We ran hybrid DFT (HSE06) on the MoCo3Ni4 (100) surface (I4/mmm) (t_film = 5.2 Å) and found that its density of states within about 0.2 eV of the Fermi energy is 0.237 states/eV per atom, its spin polarization near EF is -7.27 % and its max. atomic spin moment ms is 2.183 Bohr magnetons.

We ran HISS on the Sn5Se6 (010) surface (C2/m) (t_film = 18.4 Å) and found that its work function φ is 4.90 eV.

We ran DFT (r2SCAN) on the V_As^{0} defect (site 3 of 3) in In5AlAs6 (P31m) (calculated in a cell of 36 atoms) (remark: doubtful) and found that its net spin magnetic moment per cell is 0.250 Bohr magnetons and its max. atomic spin moment ms is 0.020 Bohr magnetons.

When Fe3Co4 (I4/mmm) is calculated with MACE-MPA-0 (machine-learned potential), the Hill shear modulus is 97.52 GPa, the VRH-averaged elastic modulus E is 252.8 GPa, the c11 is 286.9 GPa, the c12 is 168.2 GPa, the c13 is 168.8 GPa and the c33 is 272.7 GPa.

When the N_O defect (next to 1 P) in serrabrancaite (H2MnPO5) (1 of 20 replaced) is calculated with r2SCAN+rVV10 (remark: not the ground state), the net spin magnetic moment per cell is 15 Bohr magnetons and the max. atomic spin moment ms is 3.440 Bohr magnetons.

When ordered GaP0.4Sb0.6 (Imm2) is calculated with r2SCAN+SOC (remark: doubtful: it includes the strain energy of another functional's geometry), the E_f is -0.30 eV/atom.

We ran mBEEF on the VMo4 (0001) surface (R-3m) (t_film = 13.4 Å) (remark: doubtful: it includes the strain energy of another functional's geometry) and found that its E_surf is 3.20 J m-2.

When the Cr_Ca defect in calcium fluoride (CaF2) (Fm-3m) (1 of 8 replaced) is calculated with mBEEF (remark: doubtful: it includes the strain energy of another functional's geometry), the substitution energy E_sub is 5.34 eV.

When the Li_i^{0} defect in ordered ZnSe0.4Te0.6 (Imm2) (calculated in a cell of 30 atoms) is calculated with DFT (r2SCAN), the maximum host-atom displacement is 0.131 Å.

We ran r2SCAN+D3(BJ) on a 2D slab of ScSbSe2Te (Cm) (1-layer-thick film) and found that its cleavage energy Ecl is 0.36 J m-2.

We ran DFT (r2SCAN) on the H_i^{0} defect in eldfellite (NaFeS2O8) (calculated in a cell of 36 atoms) (remark: not the ground state) and found that its net spin magnetic moment per cell is 14 Bohr magnetons and its max. atomic spin moment ms is 3.943 Bohr magnetons.

When the CaAu2Si2 (100) surface (I4/mmm) (t_film = 10.8 Å) is calculated with DFT (r2SCAN), the mean NN distance is 2.572 Å, the extent of the slab's atomic coordinates along the surface normal is 8.943 Å and the separation of the closest pair of atoms is 2.290 Å.

We ran BEEF-vdW on Ta3MoRu10Co2 (I4/mmm) and found that its density of states within about 0.4 eV of the Fermi energy is 1.091 states/eV per atom.

We ran DFT (LDA) on a neutral O vacancy in K2ScRuO6 (Fm-3m) (40-atom cell) and found that its density of states within about 0.4 eV of the Fermi energy is 0.457 states/eV per atom.

When NbFe3Ga2 (P-3m1) is calculated with MACE-MPA-0 (machine-learned potential), the c44 is 44.80 GPa, the Voigt-Reuss-Hill Poisson ratio ν_VRH is 0.335, the speed of sound (longitudinal, polycrystalline) is 5.504 km s⁻¹, the polycrystalline transverse sound velocity is 2.742 km s⁻¹ and the Debye characteristic temperature from elastic data is 388.9 K.

When a (110) film of Ti2TaMo3 (about 9 Å thick) is calculated with HISS, the work function φ is 4.77 eV.